Ti(OiPr)4 adsorbed on Mo(110), with half a layer of O in threefold hollows (2×1), coverage 0.55 per nm², reacted: split into TiC9H21O3 (on Mo and O) and C3H7O (on Mo), 1 Ti-O bond opened
functional: r2SCAN+rVV10
remark: not checked against measurements; other products may be lower
ΔE_ads, reactive, from the gas phase (exothermic < 0): -3.82 eV

N2H4/Si(100)-p(2×2), clean surface with buckled dimers, coverage 0.85 per nm², reacted: split into 2 × NH2 (on Si), 1 N-N bond opened
functional: RPBE-D3//r2SCAN+rVV10
remark: the same calculation in r2SCAN+rVV10 missed its lab check; other products may be lower
ΔE_ads, reactive, from the gas phase (exothermic < 0): -3.98 eV

HBr adsorbed on bare W(110), coverage 0.88 per nm², reacted: split into Br (on W) and H (on W), 1 Br-H bond opened
functional: r2SCAN+rVV10
remark: this method missed its lab check; other products may be lower
ΔE_ads, reactive, from the gas phase (exothermic < 0): -3.29 eV

HCHO adsorbed on the Ir(111)(2×2)-O surface with O in fcc hollows at 1/4 ML, coverage 0.98 per nm², reacted: split into CHO (on Ir and O) and H (on Ir), 1 C-H bond opened
functional: vdW-DF2
remark: not checked against measurements; other products may be lower
ΔE_ads, reactive, from the gas phase (exothermic < 0): -1.45 eV

bis(N,N'-diisopropylacetamidinato)manganese adsorbed on α-cristobalite SiO2(101) with 4.9 single silanols per nm², coverage 0.61 per nm², reacted: MnC16H36N4 (with H2 from the surface, on O), 2 Mn-N bonds opened
functional: HSE06-D3//r2SCAN+rVV10
remark: the same calculation in r2SCAN+rVV10 missed its lab check; other products may be lower
ΔE_ads, reactive, from the gas phase (exothermic < 0): -3.42 eV

AlMeCl2 adsorbed on bare Co(0001), coverage 1.19 per nm², reacted: split into AlCH3 (on Co) and 2 × Cl (on Co), 2 Al-Cl bonds opened
functional: rev-vdW-DF2
remark: the same calculation in r2SCAN+rVV10 missed its lab check; counts from the monomer, though the vapour can be largely dimers
ΔE_ads, reactive, from the gas phase (exothermic < 0): -2.12 eV

acetylacetone (enol) adsorbed on fluorinated bixbyite Y2O3(111), with 3.1 bridging F per nm², coverage 0.52 per nm², reacted: split into C5H7O2 (on Y) and H (on O), 1 O-H bond opened
functional: r2SCAN+rVV10
remark: not checked against measurements; other products may be lower
ΔE_ads, reactive, from the gas phase (exothermic < 0): -2.65 eV

COS adsorbed on Ru(0001), with a full layer of H in fcc hollows, coverage 0.99 per nm², reacted: CHSO (with H from the surface, on Ru)
functional: r2SCAN+rVV10
remark: not checked against measurements; other products may be lower
ΔE_ads, reactive, from the gas phase (exothermic < 0): -0.78 eV